DFT (r2SCAN) predicts that MgPdSn3 (space group C2/m) has a ⟨V_Bader⟩(Mg) of 7.6 Å^3, a ⟨V_Bader⟩(Pd) of 26.1 Å^3 and a ⟨V_Bader⟩(Sn) of 28.3 Å^3.
DFT (r2SCAN) gives La3AgSn2 (space group Pnma) a ⟨V_Bader⟩(La) of 27.7 Å^3, a ⟨V_Bader⟩(Ag) of 26.0 Å^3 and a ⟨V_Bader⟩(Sn) of 40.0 Å^3.
r2SCAN+U+rVV10 gives Cr(BF4)Cl (space group C2/m) a ⟨V_Bader⟩(Cr) of 12.3 Å^3, a ⟨V_Bader⟩(B) of 1.0 Å^3, a ⟨V_Bader⟩(Cl) of 29.8 Å^3 and a ⟨V_Bader⟩(F) of 14.6 Å^3.
DFT (r2SCAN) predicts that Pd7AlGe2 (space group I4/mmm) has a ⟨V_Bader⟩(Pd) of 17.5 Å^3, a ⟨V_Bader⟩(Al) of 7.7 Å^3 and a ⟨V_Bader⟩(Ge) of 12.8 Å^3.
DFT (r2SCAN) predicts that Sc4Mo2Al3C3 (space group C2/c) has a ⟨V_Bader⟩(Sc) of 10.6 Å^3, a ⟨V_Bader⟩(Mo) of 16.8 Å^3, a ⟨V_Bader⟩(Al) of 23.4 Å^3 and a ⟨V_Bader⟩(C) of 13.3 Å^3.
DFT (r2SCAN) gives YbAl2Si2 (space group P-3m1) a ⟨V_Bader⟩(Yb) of 16.5 Å^3, a ⟨V_Bader⟩(Al) of 8.2 Å^3 and a ⟨V_Bader⟩(Si) of 33.8 Å^3.
r2SCAN+U gives CaV4O10 (space group Pmm2) a ⟨V_Bader⟩(Ca) of 11.7 Å^3, a ⟨V_Bader⟩(V) of 7.4 Å^3 and a ⟨V_Bader⟩(O) of 14.9 Å^3.
DFT (r2SCAN) gives CoSi (space group P21/c) a ⟨V_Bader⟩(Co) of 11.1 Å^3 and a ⟨V_Bader⟩(Si) of 10.0 Å^3.
DFT (r2SCAN) predicts that Ca4Ag3Al (space group Pmm2) has a ⟨V_Bader⟩(Ca) of 16.5 Å^3, a ⟨V_Bader⟩(Ag) of 38.2 Å^3 and a ⟨V_Bader⟩(Al) of 36.0 Å^3.
DFT (r2SCAN) predicts that RaHg4F12 (space group Im-3m) has a ⟨V_Bader⟩(Ra) of 25.5 Å^3, a ⟨V_Bader⟩(Hg) of 17.3 Å^3 and a ⟨V_Bader⟩(F) of 15.5 Å^3.
r2SCAN+U gives UMo5O16 (space group P2) a ⟨V_Bader⟩(U) of 15.3 Å^3, a ⟨V_Bader⟩(Mo) of 9.7 Å^3 and a ⟨V_Bader⟩(O) of 14.2 Å^3.
DFT (r2SCAN) gives Ag5Au3 (space group I-4m2) a ⟨V_Bader⟩(Ag) of 16.2 Å^3 and a ⟨V_Bader⟩(Au) of 19.3 Å^3.
DFT (r2SCAN) gives CrMnB (space group C2/m) a ⟨V_Bader⟩(Cr) of 9.6 Å^3, a ⟨V_Bader⟩(Mn) of 10.1 Å^3 and a ⟨V_Bader⟩(B) of 8.7 Å^3.
r2SCAN+rVV10 predicts that TlY2CuTe4 (space group Cmcm) has a ⟨V_Bader⟩(Tl) of 30.0 Å^3, a ⟨V_Bader⟩(Y) of 16.4 Å^3, a ⟨V_Bader⟩(Cu) of 16.0 Å^3 and a ⟨V_Bader⟩(Te) of 41.3 Å^3.
DFT (r2SCAN) predicts that NaBe2GaF8 (space group C2/m) has a ⟨V_Bader⟩(Na) of 9.1 Å^3, a ⟨V_Bader⟩(Be) of 1.3 Å^3, a ⟨V_Bader⟩(Ga) of 6.3 Å^3 and a ⟨V_Bader⟩(F) of 15.1 Å^3.
r2SCAN+rVV10 gives C16H19NO3S (space group P1) a ⟨V_Bader⟩(C) of 9.1 Å^3, a ⟨V_Bader⟩(H) of 6.5 Å^3, a ⟨V_Bader⟩(O) of 16.0 Å^3, a ⟨V_Bader⟩(N) of 10.8 Å^3 and a ⟨V_Bader⟩(S) of 24.8 Å^3.
DFT (r2SCAN) predicts that V3Ir5 (space group Amm2) has a ⟨V_Bader⟩(V) of 8.9 Å^3 and a ⟨V_Bader⟩(Ir) of 16.7 Å^3.
DFT (r2SCAN) predicts that EuCuSeF (space group P4/nmm) has a ⟨V_Bader⟩(Eu) of 18.3 Å^3, a ⟨V_Bader⟩(Cu) of 13.4 Å^3, a ⟨V_Bader⟩(Se) of 26.1 Å^3 and a ⟨V_Bader⟩(F) of 13.0 Å^3.
r2SCAN+rVV10 predicts that Ba4As2IBr (space group P2/m) has a ⟨V_Bader⟩(Ba) of 30.5 Å^3, a ⟨V_Bader⟩(As) of 47.7 Å^3, a ⟨V_Bader⟩(I) of 54.0 Å^3 and a ⟨V_Bader⟩(Br) of 46.6 Å^3.
r2SCAN+U predicts that V5O9 (space group P1) has a ⟨V_Bader⟩(V) of 7.4 Å^3 and a ⟨V_Bader⟩(O) of 11.7 Å^3.
DFT (r2SCAN) predicts that BeZnSi2P4 (space group I-4) has a ⟨V_Bader⟩(Be) of 2.4 Å^3, a ⟨V_Bader⟩(Zn) of 13.8 Å^3, a ⟨V_Bader⟩(Si) of 8.6 Å^3 and a ⟨V_Bader⟩(P) of 27.2 Å^3.
DFT (r2SCAN) gives Ca2Cu3Zn4Al (space group P-4m2) a ⟨V_Bader⟩(Ca) of 14.0 Å^3, a ⟨V_Bader⟩(Cu) of 18.9 Å^3, a ⟨V_Bader⟩(Zn) of 19.6 Å^3 and a ⟨V_Bader⟩(Al) of 13.8 Å^3.
r2SCAN+rVV10 gives Rb7H5Se (space group Cmcm) a ⟨V_Bader⟩(Rb) of 32.1 Å^3, a ⟨V_Bader⟩(H) of 21.4 Å^3 and a ⟨V_Bader⟩(Se) of 49.8 Å^3.
r2SCAN+rVV10 gives PtSn2Bi2Se2 (space group C2/m) a ⟨V_Bader⟩(Pt) of 24.8 Å^3, a ⟨V_Bader⟩(Sn) of 24.3 Å^3, a ⟨V_Bader⟩(Bi) of 27.3 Å^3 and a ⟨V_Bader⟩(Se) of 30.5 Å^3.